crystal	system	method	remark	distance from the Mn atom to its nearest neighbour, S (charge 0) [Å]	displacement of the Mn atom from the lattice site (charge 0) [Å]	distance from the Mn atom to its nearest neighbour, S (charge -1) [Å]	displacement of the Mn atom from the lattice site (charge -1) [Å]	distance from the Mn atom to its nearest neighbour, S (charge -3) [Å]	displacement of the Mn atom from the lattice site (charge -3) [Å]
rhombohedral MoS₂	substitutional Mn on the Mo site	DD-RSH-CAM	this charge state isn't settled	2.37	0.10	2.36	0.10	2.34	0.15